Simulation summary

When Co diffusion by exchange with a vacancy in OsAl in Pm-3m, no. 221 (on the Al sublattice, in a pair with one Al vacancy) is calculated with r²SCAN, the Bader charge on Co at the saddle point is 0.41 e, the magnetic moment of Co at the transition state is 2.02 μ_B, the V_rel (saddle point) is -0.3 Å^3, the minimum Co-Os distance at the transition state is 2.52 Å and the minimum Co-Al distance at the transition state is 2.99 Å. When a surface Co atom (bonded to 9 Co, and to C and O of the adsorbate; level with the adsorbate-free surface's top heavy atom; one of 2 alike) beside intact adsorbed CoCp(CO)2 on clean Co(0001) (adsorbed at a surface density of 1.19 × 10¹⁴ per cm²) is calculated with r2SCAN on r2SCAN+rVV10 geometries, the net Bader charge of the cobalt atom in the ground state is 0.16 e, the Bader charge on Co in the core-hole state, including the charge of the hole is 0.04 e, the m_spin at the Co site (ground state) is 1.71 μ_B and the spin moment on the cobalt atom in the core-hole final state is 0.44 μ_B. When amorphous As2Se3 with one added Co atom (q = 0 e, averaged over the simulation cells) is calculated with r²SCAN (remark: a learned potential made the glass; the guest binds to a flaw of the glass in some cells), the Bader charge on the cobalt (Co) atom before migration is 0.60 e, the initial-state total magnetic moment for migration is 2 μ_B, the d_min(Co–X), X = any atom, migration initial state is 2.32 Å and the E_strain of the glass (initial state of migration) is 1.54 eV. When Co on Al's site in RhAl in Pm-3m is calculated with r²SCAN, the q_Bader(Co) is 0.42 e, the μ(Co) is 2.05 μ_B, the relaxation volume is -0.2 Å^3, the minimum Co-Rh distance is 2.61 Å and the minimum Co-Al distance is 2.94 Å. When an extra Co atom in amorphous Zn2SiO4 (charge +2, mean over cells' lowest sites) is calculated with r²SCAN (remark: a learned potential made the glass), the QTAIM charge of Co is 1.38 e and the total magnetisation is 3 μ_B. When a Co atom (in CoHS; bonded to S, and to 2 O of the surface) of the adsorbed product of the step O-Co(C5H5)* + H2S → O-Co(SH)* + CpH (earlier: CoCp2 binds at O-H and loses Cp as CpH) on (101) face of alpha-cristobalite SiO2 carrying 4.9 hydroxyls per square nanometre as single silanols (adsorbed at a surface density of 0.61 × 10¹⁴ per cm²) is calculated with r2SCAN on r2SCAN+rVV10 geometries (remark: the product may have lower forms), the net Bader charge of the cobalt atom in the ground state is 1.12 e and the m_spin at the Co site (ground state) is 2.57 μ_B. We ran r2SCAN on r2SCAN+rVV10 geometries on a Co atom (in C6H5CoO; bonded to 6 C, and to 3 Cu of the surface) of the adsorbed product of the step CoCp(CO)2 → Co(C5H5)(CO)* + CO* on clean Cu(111) (adsorbed at a surface density of 1.14 × 10¹⁴ per cm²) (remark: not fully relaxed in its magnetic state; the product may have lower forms) and found that its net Bader charge of the cobalt atom in the ground state is 0.42 e, its Bader charge on Co in the core-hole state, including the charge of the hole is 0.31 e and its increase in the adsorbate's Bader electron population with the core hole (an overestimate of the charge transfer) is 1.00. We ran r²SCAN on interstitial Co (Co_i) diffusion in hafnium(IV) carbide in Fm-3m, no. 225 and found that its QTAIM charge of Co in the ground-state configuration is 0.21 e, its Co magnetic moment in the lowest-energy configuration is 1.42 μ_B, its defect relaxation volume in the ground state is 16.5 Å^3, its shortest Co–C interatomic distance in the most stable configuration is 2.00 Å and its shortest Co–Hf interatomic distance in the most stable configuration is 2.30 Å. When an extra Co atom in amorphous Si4O5N2 (charge 0, mean over cells) is calculated with r²SCAN (remark: a learned potential made the glass; charge or spin leaves the guest in some cells), the Bader charge on the cobalt (Co) atom before migration is 0.56 e, the initial-state total magnetic moment for migration is 1 μ_B, the d_min(Co–X), X = any atom, migration initial state is 1.85 Å and the E_strain of the glass (initial state of migration) is 3.08 eV.